Simulation summary

Q: What does HSE06 on r2SCAN geometries give for a Ga atom (bonded to 4 O; 3.34 Å from the defect) at two interstitial H from a split H2 (charge 0; as one H on metal and a hydroxyl; the metals nearest to either H are Zn at 1.7 Å, Zn at 1.7 Å, Zn at 2.3 Å, Ga at 2.4 Å and Ga at 2.6 Å) in reduced-density amorphous InGaZnO₄ (ρ = 5.53 g cm⁻³) (remark: such values missed their lab check; a learned potential made the glass)?
A: The C_Q(⁷¹Ga) is 17.2 MHz.

Q: What does r²SCAN give for a Ga atom (bonded to 5 O; 3.95 Å from the defect) at an O vacancy holding two H (charge +2; as one H on metal and a hydroxyl; the missing O was bonded to 3 Ga and 1 Zn; nearest metals Ga at 1.8 Å, Ga at 2.0 Å, Ga at 2.4 Å, Zn at 2.7 Å and Ga at 3.5 Å) in In-Ga-Zn oxide (amorphous, 1:4:1 metal atomic ratio) (remark: such values missed their lab check; a learned potential made the glass)?
A: The C_Q(⁷¹Ga) is 17.2 MHz and the ηQ is 0.54.

Q: What does LAK on r2SCAN geometries give for a Ga atom (bonded to 4 O; 3.47 Å from the defect) at an O vacancy holding one H (charge -1; as H on metal; the missing O was bonded to 2 Ga and 1 Zn; nearest metals Ga at 1.2 Å, Ga at 1.7 Å, Zn at 2.7 Å, Ga at 3.5 Å and Zn at 3.6 Å) in amorphous Ga-Zn oxide (Ga:Zn = 1:1) (remark: such values missed their lab check; a learned potential made the glass; metals trap two of the electrons)?
A: The C_Q(⁷¹Ga) is -19.2 MHz.

Q: What does r²SCAN give for a Ga atom (bonded to 5 O; 2.48 Å from the defect) at interstitial H (charge +1; as a hydroxyl; nearest metals Ga at 2.5 Å, Ga at 2.6 Å, In at 2.8 Å, Ga at 2.8 Å and Ga at 2.8 Å) in amorphous In-Ga-O with In:Ga = 1:5 (remark: such values missed their lab check; a learned potential made the glass; includes a lasting rearrangement of the glass)?
A: The C_Q(⁷¹Ga) is -14.8 MHz and the ηQ is 0.77.